Simulation summary

Within r2SCAN, a Ga atom (bonded to 5 O; 3.32 Å from the defect) at an O vacancy (charge 0; the missing O was bonded to 2 In and 1 Ga; nearest metals Ga at 1.5 Å, In at 1.9 Å, In at 2.4 Å, In at 3.2 Å and Ga at 3.3 Å) in amorphous In-Ga oxide (In:Ga = 2:1) (remark: such values missed their lab check; a learned potential made the glass) is found to have a quadrupole interaction constant C_Q of the ⁷¹Ga nucleus of 6.5 MHz and an EFG asymmetry parameter η of 0.57.
A Ga atom (bonded to 4 O; 3.76 Å from the defect) at interstitial H (charge +1; as a hydroxyl; nearest metals Ga at 2.3 Å, Ga at 2.4 Å, Ga at 2.6 Å, Ga at 3.3 Å and Ga at 3.3 Å) in a-GaZnO (Ga:Zn = 2:1) was studied in HSE06 on r2SCAN geometries (remark: such values missed their lab check; a learned potential made the glass; the sign means little, as η is near 1), where its quadrupole interaction constant C_Q of the ⁷¹Ga nucleus equals -17.5 MHz.
Within LAK on r2SCAN geometries, a Ga atom (bonded to 5 O; 3.98 Å from the defect) at interstitial H (charge +1; as a hydroxyl; nearest metals Ga at 2.4 Å, Zn at 2.5 Å, Ga at 3.0 Å, Ga at 3.1 Å and Ga at 3.2 Å) in a-GaZnO (Ga:Zn = 5:1) (remark: such values missed their lab check; a learned potential made the glass) is found to have a quadrupole interaction constant C_Q of the ⁷¹Ga nucleus of 11.8 MHz.
Within LAK on r2SCAN geometries, a Ga atom (bonded to 5 O; to 4 O without the defect; 2.76 Å from the defect) at interstitial H (charge -1; as a hydroxyl; nearest metals Zn at 2.3 Å, In at 2.6 Å, Ga at 2.8 Å, In at 2.9 Å and Zn at 3.0 Å) in amorphous In-Ga-Zn oxide (In:Ga:Zn = 5:1:3) (remark: such values missed their lab check; a learned potential made the glass; it may ionize in a larger cell; metals trap two of the electrons, and in HSE06 such forms are almost never as stable as charge +1) is found to have a quadrupole interaction constant C_Q of the ⁷¹Ga nucleus of 9.7 MHz.
A Ga atom (neighbours O at 1.86, 1.89, 1.93, 2.00 and 2.01 Å; nearest metal Ga at 2.76 Å; 3.6 Å from the defect) at an O vacancy (charge +2; the missing O was bonded to 3 Ga; nearest metals Ga at 1.6 Å, Ga at 2.0 Å, Ga at 2.1 Å, Ga at 3.6 Å and Ga at 3.6 Å) in amorphous form of Ga2O3 was studied in r2SCAN (remark: such values missed their lab check; a learned potential made the glass; includes a lasting rearrangement of the glass), where its quadrupole interaction constant C_Q of the ⁷¹Ga nucleus equals 10.2 MHz and its EFG asymmetry parameter η equals 0.45.
A Ga atom (with a share of the trapped electrons; neighbours O at 1.85, 1.91 and 1.98 Å; nearest metal Ga at 2.44 Å; 4.99 Å from the defect) at interstitial H (charge -1; as a hydroxyl; nearest metals Ga at 2.6 Å, Ga at 2.6 Å, Ga at 2.7 Å, Ga at 2.8 Å and Ga at 3.0 Å) in a-InGaO (In:Ga = 1:5) was studied in LAK on r2SCAN geometries (remark: such values missed their lab check; a learned potential made the glass; metals trap two of the electrons, and in HSE06 such forms are almost never as stable as charge +1; includes a lasting rearrangement of the glass), where its quadrupole interaction constant C_Q of the ⁷¹Ga nucleus equals -31.5 MHz and its EFG asymmetry parameter η equals 0.64.
A Ga atom (with a share of the trapped electrons; neighbours O at 1.84, 1.89 and 1.90 Å; nearest metal Ga at 2.50 Å; 1.58 Å from the defect) at an O vacancy with one H 2.2 Å away (charge -1; as H on metal; the missing O was bonded to 3 Ga; the metals nearest to the vacant site are Ga at 1.6 Å, Ga at 1.6 Å, Ga at 2.5 Å, Ga at 3.2 Å and Ga at 3.3 Å) in a-InGaZnO (In:Ga:Zn = 1:3:2) was studied in HSE06 on r2SCAN geometries (remark: such values missed their lab check; a learned potential made the glass; metals trap two of the electrons, and in HSE06 such forms are almost never as stable as charge +1; the sign means little, as η is near 1), where its quadrupole interaction constant C_Q of the ⁷¹Ga nucleus equals 18.4 MHz and its EFG asymmetry parameter η equals 1.
A Ga atom (neighbours O at 1.94, 1.95, 1.99, 2.13 and 2.14 Å; H at 1.66 Å; nearest metal Zn at 2.63 Å; 1.66 Å from the defect) at an O vacancy holding two H (charge 0; as two H on metals; the missing O was bonded to 3 Ga and 1 Zn; nearest metals Ga at 1.7 Å, Ga at 2.0 Å, Ga at 2.4 Å, Zn at 2.7 Å and Ga at 3.5 Å) in a-InGaZnO (In:Ga:Zn = 1:4:1) was studied in LAK on r2SCAN geometries (remark: such values missed their lab check; a learned potential made the glass), where its quadrupole interaction constant C_Q of the ⁷¹Ga nucleus equals -18.6 MHz and its EFG asymmetry parameter η equals 0.46.
Within LAK on r2SCAN geometries, a Ga atom (with a share of the trapped electrons; neighbours O at 1.89, 1.90 and 1.90 Å; nearest metal In at 2.70 Å; 1.47 Å from the defect) at an O vacancy (charge 0; the missing O was bonded to 1 In and 2 Ga; nearest metals Ga at 1.5 Å, In at 1.5 Å, Ga at 2.5 Å, Ga at 3.3 Å and In at 3.4 Å) in a-InGaO (In:Ga = 1:2) (remark: such values missed their lab check; a learned potential made the glass) is found to have a quadrupole interaction constant C_Q of the ⁷¹Ga nucleus of -17.3 MHz and an EFG asymmetry parameter η of 0.51.
A Ga atom (bonded to 4 O; 2.84 Å from the defect) at interstitial H (charge -1; as H on metal; nearest metals Zn at 1.6 Å, Zn at 1.8 Å, Ga at 2.8 Å, Zn at 2.9 Å and Zn at 2.9 Å) in a-GaZnO (Ga:Zn = 1:1) was studied in r2SCAN (remark: such values missed their lab check; a learned potential made the glass; usually not the lowest form at this charge), where its quadrupole interaction constant C_Q of the ⁷¹Ga nucleus equals 17.8 MHz and its EFG asymmetry parameter η equals 0.76.
A Ga atom (bonded to 4 O at 1.81 to 1.87 Å) in a-InGaO (In:Ga = 1:1) (quenched, defect-free, sample ID 7) was studied in HSE06 on r2SCAN geometries (remark: such values missed their lab check; a learned potential made the glass), where its quadrupole interaction constant C_Q of the ⁷¹Ga nucleus equals 18.2 MHz.
Within HSE06 on r2SCAN geometries, a Ga atom (bonded to 4 O; 3.72 Å from the defect) at interstitial H (charge +1; as a hydroxyl; nearest metals Zn at 2.4 Å, In at 2.5 Å, Zn at 2.5 Å, Ga at 2.6 Å and Zn at 2.7 Å) in amorphous In-Ga-Zn oxide (In:Ga:Zn = 3:2:1) (remark: such values missed their lab check; a learned potential made the glass) is found to have a quadrupole interaction constant C_Q of the ⁷¹Ga nucleus of -19.7 MHz.